Calculated properties

crystal; system; method; remark; outward kinetic energy left to the Br once it has escaped (estimated after a recoil of 7.637 eV) [eV]
initially bare amorphous HfO2, then modified (O replaced by 2 Br: 0.8 per nm²); recoil ejection of Br from the surface, kick along the outward normal to the Br atom, which has 2 Br-Hf bonds to the surface and lies 0.40 Å below the highest atom, 1.19 nm² cell at 0 K; r²SCAN molecular dynamics; "not checked against measurements; a learned potential made the glass"; 1.41